DFT results

* low-density a-InGaZnO₄ model with ρ = 5.24 g·cm⁻³, O atom (neighbours Ga at 1.86 Å (which has 4 O), In at 2.03 Å (4 O), Zn at 2.14 Å (4 O); 2.02 Å from the defect) at an O vacancy holding one H (charge +1; as H on metal; the missing O was bonded to 1 In, 2 Ga and 1 Zn; nearest metals Ga at 2.0 Å, Ga at 2.0 Å, Zn at 2.1 Å, In at 2.4 Å and Zn at 3.7 Å): r2SCAN (remark: such values missed their lab check; a learned potential made the glass; the structure isn't a minimum in HSE06; the sign means little, as η is near 1) ¹⁷O quadrupole coupling C_Q (eQV_zz/h) 5.20 MHz, quadrupolar asymmetry parameter η_Q 1
* RhMgLa in Pnma, r2SCAN cell and atomic positions, with c > a > b: r2SCAN+SOC + Boltzmann transport with a constant mean free path (remark: the same calculation in r2SCAN missed its lab check; so anisotropic that a polycrystal's value can lie far from the mean) weak-field ordinary Hall coefficient at 295 K with the magnetic field along the a axis -4.30 ×10⁻¹⁰ m³/C, ordinary low-field Hall coefficient R_H for B ∥ b at 295 K (negative for electrons) -6.55 ×10⁻¹⁰ m³/C, initial slope dρ_H/dB of the ordinary Hall resistivity at 295 K for B ∥ c (negative if electron-like) 0.657 ×10⁻¹⁰ m³/C, direction-averaged ordinary low-field Hall coefficient R_H at 295 K (negative for electrons) -3.40 ×10⁻¹⁰ m³/C
* bare W(110), reaction Mo(CO)6 → Mo(CO)5* + CO* at a full inhibitor layer of benzotriazole (bound by benzotriazole → C6H5N3*; 2.0 per nm²), less one molecule per cell,, 1.48 nm² cell, gas at 10 Pa: transition-state theory on rev-vdW-DF2//r2SCAN+rVV10 (remark: not checked against measurements; an upper limit; other bonds change too; with estimated vibrations) log10(net TOF / s⁻¹) at 150 °C, without competing reactions 4.2, log10(net TOF / s⁻¹) at 250 °C, without competing reactions 4.2, log10(net TOF / s⁻¹) at 350 °C, without competing reactions 4.1
* the gas-phase reaction BMe2(SH) → BMe2 + SH: PBE0-D3(BJ) (remark: not checked against measurements) ΔH_diss(298 K) of the bond 450.6 kJ mol⁻¹, reaction entropy change at 298 K, 1 bar 161 J/(mol K)
* α-quartz SiO2 in P3221, P on Si's site next to interstitial H, charge -1, spin 1/2, about C1 symmetry: HSE06 (remark: this charge is never the stable one) total spin-up minus spin-down population of the H atoms 0.13 electrons, total spin-up minus spin-down population of the O atoms 0.34 electrons, total spin-up minus spin-down population of the P atoms 0.51 electrons, total spin-up minus spin-down population of the Si atoms 0.02 electrons
* Fe_W defect in a free-standing 2H-WSe₂ monolayer: rev-vdW-DF2 (remark: its spin or shape changed in this method; such values missed their lab check) (−/2−) charge transition level above the VBM 2.20 eV, (−/2−) charge transition level below the CBM -0.60 eV, defect level ε(-1/-2) with respect to the vacuum level -3.12 eV
* neutral Be atom interacting with a neutral F atom in vacuum, lowest electronic state identified: scalar-relativistic r2SCAN energy of the highest occupied orbital at an internuclear distance of 0.6 Å -3.79 eV, energy of the highest occupied orbital at an internuclear distance of 0.7 Å -4.39 eV, energy of the highest occupied orbital at an internuclear distance of 0.8 Å -4.65 eV, energy of the highest occupied orbital at an internuclear distance of 0.9 Å -4.83 eV, energy of the highest occupied orbital at an internuclear distance of 1 Å -4.99 eV, energy of the highest occupied orbital at an internuclear distance of 1.1 Å -5.16 eV
* a-Al₂O₃ (7.2 OH/nm²), reaction O-[C4H12NSi]* + MoOCl4 → O-MoOCl3* + [C4H12NSi]Cl at a full inhibitor layer of bis(dimethylamino)dimethylsilane (bound by SiMe2(NMe2)2 + H* → SiC4H12N* + C2H7N; 1.8 per nm²), less one molecule per cell,, 1.11 nm² supercell, gas pressure 10 Pa: transition-state theory on rev-vdW-DF2//r2SCAN+rVV10 (remark: not checked against measurements; an unconfirmed saddle; one patch of a glass that a learned potential made; other bonds change too; the slab has a lower form; with estimated vibrations) log10(net TOF / s⁻¹) at 250 °C, without competing reactions 2.7, log10(net TOF / s⁻¹) at 400 °C, without competing reactions 1.8, log10(net TOF / s⁻¹) at 550 °C, without competing reactions 1.3